DFT results

| Formula | Symmetry | System | Functional | Remark | Result |
|---|---|---|---|---|---|
| AsF5ORb2 | I4mm, no. 107 | - | DFT-HSE06 | - | unit-cell edge length a 5.967 Å; unit cell dimension c 9.178 Å; mass per unit volume 3.627 g/cm^3; mean nearest-neighbour distance 2.045 Å; mean bond length at the Rb site for 12-fold coordination 3.101 Å |
| AlAs2Ga4Sb3 | Cm, no. 8 | neutral v_Sb center (next to 4 Ga), 30-atom host supercell, chemical potentials taken from the elemental phases | PBEsol+D3(BJ) | doubtful: it includes the strain energy of another functional's geometry | defect formation energy 3.11 eV |